| Compound | Space group | System | Theory | Remark | Result |
|---|---|---|---|---|---|
| La4SbSe2S | Fmmm | - | r2SCAN | - | density of states within about 0.4 eV of the Fermi level 0.536 states/eV per atom; energy of mixing from La4SbSe3 and La4SbS3 in the Pmmm structure 8.171 meV/atom |
| MgHfO3 | R-3 | - | WC | doubtful: it includes the strain energy of another functional's geometry | formation energy -3.30 eV/atom |
| InAlSe2 | R3m | neutral selenium vacancy defect (site 2 of 2), periodic cell with 28 atoms | HSE06 | - | theoretical widest gap near the Fermi level 0.353 eV; theoretical gap between filled and empty levels 0.000 eV |
| Hf2Zr2C3O | R-3m | N substituting for O, 1 in 4 | BEEF-vdW | - | density of states within about 0.4 eV of the Fermi level 0.272 states/eV per atom |
| Pd5CdP | P4/mmm | - | PBEsol | - | density of states within about 0.4 eV of the Fermi level 0.423 states/eV per atom |
| MoRuIrO6 | P3m1 | - | r2SCAN | - | density of states within about 0.4 eV of the Fermi level 0.264 states/eV per atom; spin polarisation near the Fermi level 1.52 %; largest spin moment on one atom 1.372 μB |
| Y2PtIn | - | film, in (110) orientation,, thickness t ≈ 10 Å (ordered-cell indices) | PBEsol | - | work function 3.41 eV |
| IrRhCoAl3(110) | P4mm | 4.2 Å thick | r2SCAN | - | mean distance to the nearest neighbour 2.490 Å; distance between the film's outermost nuclei 2.330 Å; shortest distance between two atoms 2.462 Å |
| HgZn4Te5(100) | I-4m2 | 8.7 Å thick | WC | - | ionization potential 5.10 eV |
| La5NS4(110) | I4/mmm | 8.6 Å thick | r2SCAN | - | mean distance to the nearest neighbour 2.703 Å; distance between the film's outermost nuclei 6.116 Å; shortest distance between two atoms 2.378 Å |
| RhPt2 | I4/mmm | neutral interstitial hydrogen, Pt-rich environment, 27 atoms per supercell | HSE06 | doubtful: it includes the strain energy of another functional's geometry | formation energy 0.55 eV |
| BaCoF6(11-20) | R-3m | 3.6 Å thick | HSE06 | - | surface energy 0.24 J/m2 |